ωB97M-V/SMD//B3LYP-D4 with no outer waters gives aqueous [Pd(C2H3O2)(H2O)3]⁺ (square planar, singlet, ligand bound by 1 carboxyl O; ligand, in any protonation state: acetate) an intrinsic atomic orbital charge on Pd of 1.04 e, an intrinsic atomic orbital charge on the acetate ligand of -0.54 e, a mean intrinsic atomic orbital charge per water ligand of 0.17 e and an intrinsic atomic orbital charge on the most positive H of 0.451 e.
rev-vdW-DF2 gives the reaction CH₃CH₂C(a) → CH₃CHC(a) + H(a) on IrSi(011), Si termination, b < a < c axis convention a C-H distance in the transition state (breaking bond) of 1.45 Å, a magnitude of the transition state's imaginary frequency (rigid slab) of 988 cm-1, a net Bader charge on the adsorbate in the transition state of -0.71 e and a zero-point correction to the forward barrier of -0.18 eV.
r2SCAN predicts that Pt (space group Fm3̄m, No. 225) (fully relaxed (111)[11̄0] shear deformation) (remark: a lower, probably false magnetic state was set aside) has a strain normal to the plane (at 1.4% shear strain) of 0.1 %, a strain normal to the plane (at 2.4% shear strain) of 0.3 %, a strain normal to the plane (at 3% shear strain) of 0.4 %, a strain normal to the plane (at 3.5% shear strain) of 0.5 %, a strain normal to the plane (at 4.4% shear strain) of 0.8 % and a strain normal to the plane (at 5.2% shear strain) of 1.1 %.
r2SCAN with a full core hole predicts that an O atom (neighbours In at 2.11 Å (which has 5 O), In at 2.18 Å (5 O), In at 2.28 Å (5 O), In at 2.46 Å (6 O)) in amorphous In-Zn-O with In:Zn = 1:1 (defect-free, melt-quenched sample 3, broadened by 1 eV, energy scale aligned to the experimental peak of ZnO) (remark: not checked against measurements; a learned potential made the glass) has a peak cross-section of the O K-edge absorption (1st of 3 peaks) of 0.99 Mb, a peak cross-section of the O K-edge absorption (2nd of 3 peaks) of 0.94 Mb and a peak cross-section of the O K-edge absorption (3rd of 3 peaks) of 0.27 Mb.
RPBE//rev-vdW-DF2 predicts that the reaction CH3CH2CHC* → CH2CH2CHC* + H* on Ir(211) has an activation barrier from the adsorbed reactant of 0.55 eV.
HSE06 gives an O vacancy with added N near the interface of SiO2 on Si3N4 (z = 0.2 Å into amorphous Si₃N₄, with z = 0 at interface 1) (remark: one site in one model; not checked against measurements) a binding energy (positive if bound) relative to a free N atom (charge 0 before and after) of 5.08 eV, a binding energy (positive if bound) relative to a free N atom (Fermi level at the VBM of amorphous Si3N4) of 5.08 eV and a binding energy (positive if bound) relative to a free N atom (Fermi level at mid-gap of amorphous Si3N4) of 5.98 eV.
r2SCAN+rVV10 predicts that an F atom (bonded to Si, and to Al of the surface; one of 2 alike) of intact adsorbed SiF4 on clean AlN(101̄0) surface (surface concentration Γ = 1.08 nm⁻²) (remark: at best metastable, as a reacted form is lower) has a bond length F-Si of 1.59 Å, a bond length F-Al (to the surface) of 2.16 Å and a height above the adsorbate-free surface's top heavy atom of 1.8 Å.
optB88-vdW//rev-vdW-DF2 gives the NH₂/MoSi₂(110) adlayer (tetragonal, Mo/Si-terminated substrate) (A = 1.25 nm²) (remark: not checked against measurements; the surface itself rearranges; at best metastable in rev-vdW-DF2) a mean formation energy per adsorbate (15.2 per nm², against NH3(g) and H2(g)) of 0.03 eV.
r2SCAN+rVV10 predicts that Si2H6 adsorbed on hydroxylated monoclinic HfO2(-111), with 2.3 terminal OH, 2.3 bridging OH and 2.3 H2O per nm² (coverage 0.76 per nm², intact) has a shortest bond from adsorbate H to surface Hf of 2.38 Å, a largest change in Si-H bond length on adsorption of 0.011 Å and a largest change in Si-Si bond length on adsorption of -0.003 Å.
transition-state theory on r2SCAN+rVV10 predicts that the reaction Cl* + BuSH → SBu* + HCl (BuSH = butanethiol) on Cu(100), with half a layer of Cl in fourfold hollows (c(2×2)) (1.01 nm² supercell, gas pressure 10 Pa) (remark: this method missed its lab check on sticking probabilities) has a Arrhenius activation energy of the reaction from the adsorbed state (250 °C) of 1.21 eV, a log10 of the prefactor of the reaction from the adsorbed state in s⁻¹ (250 °C) of 11.0, a log10 of the rate constant of the reaction from the adsorbed state in s⁻¹ (250 °C) of -0.6, a log10 of the reverse rate constant in s⁻¹ (250 °C) of 3.6 and a log10 of the reaction probability per collision (250 °C) of -14.0.
HSE06 (partly with r2SCAN force constants) + T-matrix and Boltzmann transport predicts that Cl on N's site in wurtzite GaN (space group P63mc) (charge +2, no free-carrier scattering, averaged over directions) (remark: the same calculation in r2SCAN missed its lab check on dopants that give free carriers; the defect's scattering is probably a little low) has a threshold defect concentration (lowering the lattice thermal conductivity at 300 K by 10%) of 7e+18 cm⁻³ and a threshold defect concentration (lowering the lattice thermal conductivity at 300 K by 50%) of 1.1e+20 cm⁻³.
rev-vdW-DF2 predicts that SiI₂OCH(CH₂N(CH₃)₂)(CH₃) adsorbed on Ni/Si-terminated NiSi(111) has a net Bader charge on the adsorbate of -0.19 e, a work function change on adsorption (one adsorbate per 1.54 nm²) of -0.81 eV and a highest harmonic wavenumber of the adsorbate of 3034 cm-1.
r2SCAN + T-matrix and Boltzmann transport predicts that an iridium atom occupying a carbon lattice site (Ir_{C}) in 4H-SiC (space group P6₃mc, No. 186) (4H, C(k) site, q = +1, defect concentration 1×10²⁰ cm⁻³, free-carrier scattering neglected, directionally averaged) (remark: this method missed its lab check on dopants that give free carriers; the defect's scattering is probably a little low) has a lattice thermal conductivity at 300 K (free paths limited by boundaries to 20 nm) of 24.7 W/(m K), a lattice thermal conductivity at 300 K (free paths limited by boundaries to 100 nm) of 53.4 W/(m K) and a lattice thermal conductivity at 300 K (free paths limited by boundaries to 1000 nm) of 87.1 W/(m K).
PBEsol ΔSCF on r2SCAN+rVV10 geometries predicts that a surface Ru atom (bonded to 6 Al and 4 Ru, and to Cl and In of the adsorbate; 0.1 Å above the adsorbate-free surface's top heavy atom) beside reacted InCl3 (split into ClIn (on Ru) and 2 × Cl (on Al and Ru)) on clean RuAl(110) surface (surface concentration Γ = 1.00 nm⁻²) (remark: its lab check passed, but had no case like this; other products may be lower) has a core-level Ru 3d5/2 binding-energy shift (relative to the substrate's own line) of 0.14 eV.
r2SCAN predicts that a Zn atom (bonded to 4 O; 3.42 Å from the defect) at interstitial H (charge -1; as H on metal; nearest metals Zn at 1.6 Å, In at 2.1 Å, Zn at 2.6 Å, Zn at 3.2 Å and Zn at 3.2 Å) in amorphous In-Zn-O with In:Zn = 1:5 (remark: such values missed their lab check; a learned potential made the glass; usually not the lowest form at this charge) has a quadrupole coupling C_Q of ⁶⁷Zn of 17.2 MHz and a field-gradient asymmetry η of 0.88.
r2SCAN+rVV10 gives a silver atom occupying a cadmium lattice site (Ag_{Cd}) in wurtzite CdSe (space group P6₃mc, No. 186) a unpaired electrons (charge 0) of 1 and a unpaired electrons (charge -1) of 0.0.
HSE06 (relaxed in HSE06) predicts that O at an interstitial site in a-Ga₂O₃ (site geometry at q = 0: peroxide, O(1)–Ga 1.88, 2.08 Å, O(2)–Ga 1.88, 2.01 Å, E_F = E_C, ½O₂ reference) (remark: a learned potential made the glass; not checked against measurements, and a related check on crystals missed; one site in one model; a lower form of another sort isn't counted) has a formation energy (charge -1) of -0.36 eV.
r2SCAN ΔSCF on r2SCAN+rVV10 geometries predicts that a Cl atom (in Cl3Hf; bonded to Hf) of the adsorbed product of the step HfCl4 → HfCl3* + Cl* on bare rutile TiO2(110) (coverage 0.87 per nm²) (remark: not checked against measurements; the product may have lower forms) has a core-level Cl 2p3/2 binding-energy shift (relative to Cl bonded to Hf in gaseous HfCl4) of -1.81 eV, an initial-state part of the Cl 2p3/2 shift (relative to Cl bonded to Hf in gaseous HfCl4) of -0.60 eV and a final-state (screening) part of the Cl 2p3/2 shift (relative to Cl bonded to Hf in gaseous HfCl4) of -1.21 eV.
r2SCAN+rVV10 predicts that tetragonal (P42/nmc) HfO2 with Lu on 12.5% of the cation sites and Nb on 12.5% of the cation sites (stress-free, one quasi-random Hf24Lu4Nb4O64 cell) has a mean Bader charge of Lu of 2.24 e, a mean Bader charge of Hf of 2.74 e, a mean Bader charge of Nb of 2.84 e and a mean Bader charge of O of -1.34 e.
transition-state theory on optB88-vdW//r2SCAN+rVV10 predicts that the reaction RuCp2 → C10H9Ru* + H* (by C-H scission, with the H going to the surface's N; RuCp2 = bis(cyclopentadienyl)ruthenium) at a full inhibitor layer of acetylacetone (enol) (bound by Hacac → C5H7O2* + ½ H2; 3.4 per nm²) on clean TiN(100) surface (1.78 nm² supercell, gas pressure 10 Pa) (remark: not checked against measurements; from a constrained structure, not a true saddle; the final products' energy is unknown; with estimated vibrations) has a log10 of the net rate per site in s⁻¹, ignoring competing reactions (150 °C) of -58.7, a log10 of the net rate per site in s⁻¹, ignoring competing reactions (250 °C) of -47.5 and a log10 of the net rate per site in s⁻¹, ignoring competing reactions (350 °C) of -39.8.
ωB97M-V/SMD//B3LYP-D4 gives the aqueous oxidation of the Si-Si bond of SiH-Si at a corner of a ten-atom cage cut from silicon and capped with H, as on a (111) face (a cluster model of silicon) by HO2⁻ (3 additional explicit water molecules, 1 M etchant, stepwise oxidation) (remark: this method missed its lab check; the change with temperature is unreliable) a Gibbs energy barrier at 80 °C (largest rise from the reactants or any minimum reached first) of 55.6 kJ/mol and a log10 of the Eyring rate per bond in s⁻¹ (80 °C, 1 mol/L of etchant) of 4.6.
HSE06 on r2SCAN geometries predicts that an O atom (neighbours Ga at 1.83 Å (which has 4 O), Ga at 1.87 Å (4 O), In at 2.16 Å (5 O); 2.41 Å from the defect) at an O vacancy (charge +2; the missing O was bonded to 3 In and 1 Ga; nearest metals In at 2.2 Å, In at 2.3 Å, Ga at 2.3 Å, In at 2.7 Å and In at 3.4 Å) in amorphous InGaZnO₄ generated with a cooling rate of 270 K/ps (remark: such values missed their lab check; a learned potential made the glass; the structure isn't a minimum in HSE06) has a quadrupole coupling C_Q of ¹⁷O of 5.98 MHz and a field-gradient asymmetry η of 0.13.
LAK on r2SCAN geometries gives an H atom (neighbours Zn at 1.70 Å (which has 4 O); nearest O at 2.25 and 2.33 Å) with the most spin in its sphere at interstitial H (charge 0; as H on metal; nearest metals Zn at 1.7 Å, In at 2.5 Å, In at 2.7 Å, Zn at 2.9 Å and In at 3.1 Å) in amorphous In-Ga-Zn-O (In:Ga:Zn = 4:1:1) (remark: a learned potential made the glass; the structure isn't a minimum in HSE06; this form is never the stable one in HSE06) an isotropic ¹H hyperfine coupling of 904 MHz, a principal ¹H hyperfine value (smallest in size) of 903 MHz, a principal ¹H hyperfine value (middle in size) of 903 MHz and a principal ¹H hyperfine value (largest in size) of 905 MHz.
r2SCAN+rVV10 predicts that an SnS-type monolayer of SnS (at -4% biaxial strain, in a form with the cell's two metals shifted opposite ways, on the polar form's lattice) (remark: not checked against measurements) has an energy relative to the polar form of 33.51 meV per 4-atom cell.
scalar-relativistic Hartree-Fock gives a free pair of neutral strontium and cesium atoms (lowest-energy state found, zero impact parameter, as a function of c.m. collision energy) (remark: not checked against measurements) a distance of closest approach (at 1 eV) of 3.406 Å, a distance of closest approach (at 3 eV) of 2.703 Å, a distance of closest approach (at 10 eV) of 2.138 Å, a distance of closest approach (at 30 eV) of 1.721 Å, a distance of closest approach (at 100 eV) of 1.315 Å and a distance of closest approach (at 300 eV) of 0.985 Å.
PBEsol gives single missing O atom in a stack of amorphous SiO₂ between two Pt(111) electrodes (1.7 Å from the outermost atomic plane of the electrode at interface 2, coordinated by 2 Pt and 1 Si, 9.9×10¹³ cm⁻²) (remark: one site in one model; includes a wider rearrangement of the stack; not checked against measurements) a formation energy at the electrode's Fermi level (against O2 molecules) of 2.34 eV, a scavenging energy to move this site's O into the electrode (negative if favourable) (between the electrode's inner atoms) of 3.35 eV and an energy to move this site's O to the nearer interface (negative if favourable) of 0.96 eV.
transition-state theory on r2SCAN+rVV10 gives the reaction Si-Si + HF → Si-F + H-Si of one molecule with one Si-Si bond in SiOₓ (amorphous, x = 1.5, cell formula Si₄₄O₆₆) (at one representative 2.33 Å bond, attacked Si coordinated to 1 O and 3 Si, leaving Si coordinated to 3 O and 1 Si at 105°, 110° and 115° to that bond) (remark: not checked against measurements; the glass is a bond-switching model; other bonds change too; no tunnelling or back reaction) a log10 of the prefactor in s⁻¹ (including the zero-point term, 25 °C) of 14.7, a log10 of the rate constant in s⁻¹ (once the molecule is beside the bond, 400 °C) of 5.3, a log10 of the rate per bond in s⁻¹ (in equilibrium with the gas at 1 bar, 400 °C) of -2.5, a log10 of the prefactor in s⁻¹ (including the zero-point term, 400 °C) of 13.9, a log10 of the rate constant in s⁻¹ (once the molecule is beside the bond, 900 °C) of 8.8 and a log10 of the rate per bond in s⁻¹ (in equilibrium with the gas at 1 bar, 900 °C) of 1.0.
detailed balance with unit sticking on optB88-vdW//rev-vdW-DF2 gives Al(N(CH₃)₂)(C₂H₅)₂ adsorbed on Al-terminated Al₃Ta(110) (remark: the same calculation in rev-vdW-DF2 missed its lab check on binding energies; some starts fell apart, so it may be short-lived) a log10 of the desorption rate constant in s⁻¹ (200 °C) of -1.8, a log10 of the desorption rate constant in s⁻¹ (300 °C) of 2.0 and a log10 of the desorption rate constant in s⁻¹ (400 °C) of 4.6.
B3LYP-D4/C-PCM with 12 explicit outer waters gives [ZrF₃(OH)₂(H₂O)]− in water (geometry: octahedral, multiplicity: 1) a mean bond length from Zr to F of 2.046 Å, a mean bond length from Zr to hydroxide of 2.040 Å, a mean bond length from Zr to water of 2.308 Å, a number of hydrogen bonds donated to the outer waters of 4 and a number of hydrogen bonds accepted from the outer waters of 6.
In the lab, TiRh (Pm-3m) shows a = 3.126 Å (CsCl type, 1273 K, X-ray diffraction). PBEsol predicts that B2 TiRh (space group Pm3̄m, No. 221) (remark: the lattice has imaginary phonons at 295 K in one or more functionals) has a lattice constant a of 3.0711 Å.
a collision-limit estimate on r2SCAN-D4//PBE0-D3(BJ) predicts that the gas-phase reaction TiMe(NMe2)3 → TiMe(NMe2)2 + NMe2 (remark: not checked against measurements) has a log10 of an upper bound on the high-pressure rate constant in s⁻¹ (200 °C) of -15.9, a log10 of an upper bound on the high-pressure rate constant in s⁻¹ (300 °C) of -9.5 and a log10 of an upper bound on the high-pressure rate constant in s⁻¹ (400 °C) of -5.0.
r2SCAN gives an O atom (bonded to 2 Ga and 1 Zn; 2.99 Å from the defect) at an O vacancy (charge 0; the missing O was bonded to 2 Ga and 1 Zn; nearest metals Zn at 1.6 Å, Ga at 1.6 Å, Ga at 2.7 Å, Zn at 3.7 Å and Ga at 3.7 Å) in amorphous Ga-Zn-O with Ga:Zn = 1:1 (remark: such values missed their lab check; a learned potential made the glass) a quadrupole coupling C_Q of ¹⁷O of 5.95 MHz and a field-gradient asymmetry η of 0.58.